We ran harmonic transition-state theory on r2SCAN+rVV10//rev-vdW-DF2 on the H dissociation step SiHOC(CH3)(CHC(CH3)(O))(ad) → SiOC(CH3)(CHC(CH3)(O))(ad) + H(ad) on the Si-terminated PtSi(011) slab (bulk cell with b < a < c) (remark: the same calculation in rev-vdW-DF2 missed its lab check on barriers) and found that its log10(kf/s⁻¹) at 200 °C is 6.9, its log10(kf/s⁻¹) at 300 °C is 8.1, its log10(kf/s⁻¹) at 400 °C is 8.9 and its base-10 logarithm of the per-site reverse rate constant in s⁻¹ at 300 °C and unit coverages is 6.8.

We ran HSE06 on r2SCAN geometries on an In atom (bonded to 5 O; 2.52 Å from the defect) at an O vacancy (charge 0; the missing O was bonded to 4 In; nearest metals In at 2.0 Å, In at 2.0 Å, In at 2.5 Å, In at 3.0 Å and Zn at 3.4 Å) in amorphous multicomponent oxide with In, Ga and Zn cations in a mole ratio of 10:1:1 (remark: such values missed their lab check, which had only other elements; a learned potential made the glass; it may ionize in a larger cell) and found that its QCC C_Q for In-115 is -383 MHz.